amorphous phase of In-Ga-Zn-O with 3:1:2 cation stoichiometry, Ga atom (with a share of the trapped electrons; neighbours O at 1.88, 1.90 and 1.93 Å; nearest metal Zn at 2.41 Å; 2.97 Å from the defect) at interstitial H (charge -1; as a hydroxyl; nearest metals Ga at 2.3 Å, In at 2.6 Å, In at 2.8 Å, In at 2.8 Å and Ga at 3.0 Å) by r2SCAN (remark: not checked against measurements; a learned potential made the glass; it may ionize in a larger cell; metals trap two of the electrons, and in HSE06 such forms are almost never as stable as charge +1; without the cell's charged background, about 0.2 eV higher per unit of positive charge; with the core hole its sign may differ) => initial-state chemical shift of the Ga 1s binding energy from its mean in the defect-free film -0.18 eV, initial-state ΔBE(Ga 1s) vs. the same atom without the defect 0.01 eV
amorphous Ga-Zn oxide (Ga:Zn = 2:1), Ga atom (bonded to 4 O; 3.95 Å from the defect) at interstitial H (charge -1; as H on metal; nearest metals Ga at 1.7 Å, Ga at 1.8 Å, Zn at 2.7 Å, Zn at 3.0 Å and Ga at 3.1 Å) by r2SCAN (remark: not checked against measurements; a learned potential made the glass; usually not the lowest form at this charge; without the cell's charged background, about 0.2 eV higher per unit of positive charge; with the core hole its sign may differ) => initial-state chemical shift of the Ga 1s binding energy from its mean in the defect-free film 0.15 eV, initial-state ΔBE(Ga 1s) vs. the same atom without the defect -0.01 eV
amorphous InGaZnO4 (cooled at 3 K/ps), Ga atom (bonded to 4 O; 2.44 Å from the defect) at an O vacancy (charge 0; the missing O was bonded to 2 In and 1 Ga; nearest metals In at 1.4 Å, In at 2.3 Å, Ga at 2.4 Å, In at 3.1 Å and Zn at 3.2 Å) by r2SCAN (remark: not checked against measurements; a learned potential made the glass; with the core hole its sign may differ) => initial-state chemical shift of the Ga 1s binding energy from its mean in the defect-free film 0.23 eV, initial-state ΔBE(Ga 1s) vs. the same atom without the defect 0.49 eV
amorphous ternary oxide containing gallium and zinc in a mole ratio of 1 to 2, Ga atom (bonded to 4 O; 3.62 Å from the defect) at interstitial H (charge +1; as a hydroxyl; nearest metals Zn at 2.4 Å, Ga at 2.4 Å, Zn at 2.5 Å, Zn at 2.7 Å and Ga at 2.9 Å) by r2SCAN (remark: not checked against measurements; a learned potential made the glass; without the cell's charged background, about 0.2 eV higher per unit of positive charge; with the core hole its sign may differ) => initial-state chemical shift of the Ga 1s binding energy from its mean in the defect-free film 0.38 eV, initial-state ΔBE(Ga 1s) vs. the same atom without the defect 0.08 eV
amorphous ternary oxide containing gallium and zinc in a mole ratio of 1 to 1, Ga atom (with a share of the trapped electrons; neighbours O at 1.85, 1.99 and 2.05 Å; nearest metal Zn at 2.36 Å; 2.46 Å from the defect) at interstitial H (charge -1; as a hydroxyl; nearest metals Ga at 2.5 Å, Ga at 2.6 Å, Zn at 2.6 Å, Zn at 2.9 Å and Zn at 3.4 Å) by r2SCAN (remark: not checked against measurements; a learned potential made the glass; metals trap two of the electrons; includes a lasting rearrangement of the glass; without the cell's charged background, about 0.2 eV higher per unit of positive charge; with the core hole its sign may differ) => initial-state chemical shift of the Ga 1s binding energy from its mean in the defect-free film -0.26 eV, initial-state ΔBE(Ga 1s) vs. the same atom without the defect -0.08 eV
amorphous In-Ga oxide (In:Ga = 1:5), Ga atom (bonded to 4 O; 2.57 Å from the defect) at interstitial H (charge -1; as a hydroxyl; nearest metals Ga at 2.6 Å, Ga at 2.6 Å, Ga at 2.8 Å, Ga at 2.8 Å and In at 3.0 Å) by r2SCAN (remark: not checked against measurements; a learned potential made the glass; the structure isn't a minimum in HSE06; metals trap two of the electrons, and in HSE06 such forms are almost never as stable as charge +1; includes a lasting rearrangement of the glass; without the cell's charged background, about 0.2 eV higher per unit of positive charge; with the core hole its sign may differ) => initial-state chemical shift of the Ga 1s binding energy from its mean in the defect-free film 0.03 eV, initial-state ΔBE(Ga 1s) vs. the same atom without the defect 0.08 eV
Ga2O3 (amorphous), Ga atom (bonded to 4 O; 3.45 Å from the defect) at an O vacancy holding two H (charge +2; as one H on metal and a hydroxyl; the missing O was bonded to 3 Ga; nearest metals Ga at 1.7 Å, Ga at 2.1 Å, Ga at 2.9 Å, Ga at 3.3 Å and Ga at 3.4 Å) by r2SCAN (remark: not checked against measurements; a learned potential made the glass; without the cell's charged background, about 0.2 eV higher per unit of positive charge; with the core hole its sign may differ) => initial-state chemical shift of the Ga 1s binding energy from its mean in the defect-free film -0.28 eV, initial-state ΔBE(Ga 1s) vs. the same atom without the defect -0.29 eV
amorphous phase of In-Ga-Zn-O with 2:1:1 cation stoichiometry, Ga atom (with a share of the trapped electrons; neighbours O at 1.85, 1.89 and 2.00 Å; nearest metal Ga at 2.56 Å; 1.57 Å from the defect) at an O vacancy (charge 0; the missing O was bonded to 1 In, 2 Ga and 1 Zn; nearest metals Ga at 1.6 Å, Ga at 1.6 Å, In at 2.2 Å, Zn at 2.4 Å and In at 3.7 Å) by r2SCAN (remark: not checked against measurements; a learned potential made the glass; with the core hole its sign may differ) => initial-state chemical shift of the Ga 1s binding energy from its mean in the defect-free film 0.58 eV, initial-state ΔBE(Ga 1s) vs. the same atom without the defect 0.15 eV
amorphous phase of In-Ga-Zn-O with 1:4:1 cation stoichiometry, Ga atom (bonded to 4 O; 3.56 Å from the defect) at an O vacancy with one H 2.5 Å away (charge +1; as H on metal; the missing O was bonded to 3 Ga; the metals nearest to the vacant site are Ga at 1.8 Å, Ga at 2.2 Å, Ga at 2.3 Å, Zn at 2.8 Å and Ga at 3.1 Å) by r2SCAN (remark: not checked against measurements; a learned potential made the glass; without the cell's charged background, about 0.2 eV higher per unit of positive charge; with the core hole its sign may differ) => initial-state chemical shift of the Ga 1s binding energy from its mean in the defect-free film -0.09 eV, initial-state ΔBE(Ga 1s) vs. the same atom without the defect -0.32 eV
amorphous ternary oxide containing indium and gallium in a mole ratio of 1 to 2, Ga atom (neighbours O at 1.87, 1.88, 1.91 and 1.98 Å; H at 1.80 Å; nearest metal In at 3.05 Å; 1.8 Å from the defect) at interstitial H (charge -1; as H on metal; nearest metals Ga at 1.8 Å, In at 2.1 Å, In at 2.4 Å, In at 3.3 Å and Ga at 3.5 Å) by r2SCAN (remark: not checked against measurements; a learned potential made the glass; usually not the lowest form at this charge; includes a lasting rearrangement of the glass; without the cell's charged background, about 0.2 eV higher per unit of positive charge; with the core hole its sign may differ) => initial-state chemical shift of the Ga 1s binding energy from its mean in the defect-free film -0.20 eV, initial-state ΔBE(Ga 1s) vs. the same atom without the defect 0.25 eV
amorphous Ga-Zn oxide (Ga:Zn = 5:1), Ga atom (bonded to 4 O; 3.34 Å from the defect) at an O vacancy holding two H (charge 0; as two H on metals; the missing O was bonded to 2 Ga and 1 Zn; nearest metals Ga at 1.7 Å, Ga at 1.9 Å, Zn at 2.0 Å, Ga at 3.0 Å and Ga at 3.2 Å) by r2SCAN (remark: not checked against measurements; a learned potential made the glass; with the core hole its sign may differ) => initial-state chemical shift of the Ga 1s binding energy from its mean in the defect-free film -0.18 eV, initial-state ΔBE(Ga 1s) vs. the same atom without the defect 0.06 eV
amorphous phase of In-Ga-Zn-O with 1:2:1 cation stoichiometry, Ga atom (bonded to 5 O; to 4 O without the defect; 3.84 Å from the defect) at an O vacancy (charge +2; the missing O was bonded to 1 In, 2 Ga and 1 Zn; nearest metals In at 2.2 Å, Ga at 2.3 Å, Ga at 2.3 Å, Zn at 2.4 Å and Ga at 3.2 Å) by r2SCAN (remark: not checked against measurements; a learned potential made the glass; includes a lasting rearrangement of the glass; without the cell's charged background, about 0.2 eV higher per unit of positive charge; with the core hole its sign may differ) => initial-state chemical shift of the Ga 1s binding energy from its mean in the defect-free film 0.19 eV, initial-state ΔBE(Ga 1s) vs. the same atom without the defect 0.01 eV
amorphous phase of In-Ga-Zn-O with 2:1:2 cation stoichiometry, Ga atom (bonded to 4 O; 3.34 Å from the defect) at an O vacancy holding one H (charge -1; as H on metal; the missing O was bonded to 3 In and 1 Ga; nearest metals Ga at 1.8 Å, In at 2.2 Å, In at 2.4 Å, In at 2.5 Å and Ga at 3.4 Å) by r2SCAN (remark: not checked against measurements; a learned potential made the glass; it may ionize in a larger cell; metals trap two of the electrons, and in HSE06 such forms are almost never as stable as charge +1; without the cell's charged background, about 0.2 eV higher per unit of positive charge; with the core hole its sign may differ) => initial-state chemical shift of the Ga 1s binding energy from its mean in the defect-free film 0.16 eV, initial-state ΔBE(Ga 1s) vs. the same atom without the defect 0.09 eV
amorphous ternary oxide containing indium and gallium in a mole ratio of 2 to 1, Ga atom (bonded to 4 O; 3.74 Å from the defect) at an O vacancy (charge +2; the missing O was bonded to 3 In; nearest metals In at 1.8 Å, In at 2.1 Å, In at 2.5 Å, In at 3.3 Å and Ga at 3.3 Å) by r2SCAN (remark: not checked against measurements; a learned potential made the glass; includes a lasting rearrangement of the glass; without the cell's charged background, about 0.2 eV higher per unit of positive charge; with the core hole its sign may differ) => initial-state chemical shift of the Ga 1s binding energy from its mean in the defect-free film -0.15 eV, initial-state ΔBE(Ga 1s) vs. the same atom without the defect -0.15 eV
amorphous In-Ga-Zn oxide (In:Ga:Zn = 10:1:1), Ga atom (bonded to 4 O; 1.97 Å from the defect) at an O vacancy (charge +2; the missing O was bonded to 3 In and 1 Ga; nearest metals Ga at 2.0 Å, In at 2.3 Å, In at 2.4 Å, In at 2.9 Å and In at 3.5 Å) by r2SCAN (remark: not checked against measurements; a learned potential made the glass; includes a lasting rearrangement of the glass; without the cell's charged background, about 0.2 eV higher per unit of positive charge; with the core hole its sign may differ) => initial-state chemical shift of the Ga 1s binding energy from its mean in the defect-free film -0.13 eV, initial-state ΔBE(Ga 1s) vs. the same atom without the defect -0.17 eV
amorphous ternary oxide containing indium and gallium in a mole ratio of 3 to 1, Ga atom (bonded to 4 O; 3.56 Å from the defect) at interstitial H (charge -1; as a hydroxyl; nearest metals In at 2.6 Å, In at 2.6 Å, In at 2.7 Å, In at 2.7 Å and In at 3.1 Å) by r2SCAN (remark: not checked against measurements; a learned potential made the glass; metals trap two of the electrons, and in HSE06 such forms are almost never as stable as charge +1; includes a lasting rearrangement of the glass; without the cell's charged background, about 0.2 eV higher per unit of positive charge; with the core hole its sign may differ) => initial-state chemical shift of the Ga 1s binding energy from its mean in the defect-free film 0.36 eV, initial-state ΔBE(Ga 1s) vs. the same atom without the defect 0.19 eV
amorphous phase of In-Ga-Zn-O with 2:3:1 cation stoichiometry, Ga atom (bonded to 4 O; 3.58 Å from the defect) at an O vacancy (charge 0; the missing O was bonded to 2 In and 2 Ga; nearest metals Ga at 1.7 Å, In at 1.9 Å, Ga at 2.6 Å, In at 2.7 Å and Ga at 3.6 Å) by r2SCAN (remark: not checked against measurements; a learned potential made the glass; with the core hole its sign may differ) => initial-state chemical shift of the Ga 1s binding energy from its mean in the defect-free film -0.54 eV, initial-state ΔBE(Ga 1s) vs. the same atom without the defect 0.03 eV
amorphous ternary oxide containing indium and gallium in a mole ratio of 1 to 1, Ga atom (bonded to 4 O; to 5 O without the defect; 2.53 Å from the defect) at an O vacancy with one H 2.1 Å away (charge -1; as H on metal; the missing O was bonded to 1 In and 2 Ga; the metals nearest to the vacant site are Ga at 1.4 Å, In at 1.7 Å, Ga at 2.5 Å, Ga at 3.4 Å and Ga at 3.4 Å) by r2SCAN (remark: not checked against measurements; a learned potential made the glass; the structure isn't a minimum in HSE06; metals trap two of the electrons, and in HSE06 such forms are almost never as stable as charge +1; without the cell's charged background, about 0.2 eV higher per unit of positive charge; with the core hole its sign may differ) => initial-state chemical shift of the Ga 1s binding energy from its mean in the defect-free film 0.29 eV, initial-state ΔBE(Ga 1s) vs. the same atom without the defect 0.31 eV
amorphous phase of In-Ga-Zn-O with 4:1:1 cation stoichiometry, Ga atom (bonded to 5 O; 3.87 Å from the defect) at an O vacancy with one H 4.1 Å away (charge -1; as H on metal; the missing O was bonded to 3 In and 1 Ga; the metals nearest to the vacant site are In at 1.6 Å, In at 1.7 Å, In at 2.5 Å, In at 3.3 Å and In at 3.4 Å) by r2SCAN (remark: not checked against measurements; a learned potential made the glass; it may ionize in a larger cell; metals trap two of the electrons, and in HSE06 such forms are almost never as stable as charge +1; without the cell's charged background, about 0.2 eV higher per unit of positive charge; with the core hole its sign may differ) => initial-state chemical shift of the Ga 1s binding energy from its mean in the defect-free film -0.28 eV, initial-state ΔBE(Ga 1s) vs. the same atom without the defect -0.20 eV
amorphous phase of In-Ga-Zn-O with 1:3:6 cation stoichiometry, Ga atom (bonded to 4 O; 2.60 Å from the defect) at interstitial H (charge -1; as a hydroxyl; nearest metals Zn at 2.3 Å, Zn at 2.4 Å, Ga at 2.6 Å, Zn at 2.6 Å and In at 3.0 Å) by r2SCAN (remark: not checked against measurements; a learned potential made the glass; metals trap two of the electrons, and in HSE06 such forms are almost never as stable as charge +1; includes a lasting rearrangement of the glass; without the cell's charged background, about 0.2 eV higher per unit of positive charge; with the core hole its sign may differ) => initial-state chemical shift of the Ga 1s binding energy from its mean in the defect-free film -0.52 eV, initial-state ΔBE(Ga 1s) vs. the same atom without the defect -0.43 eV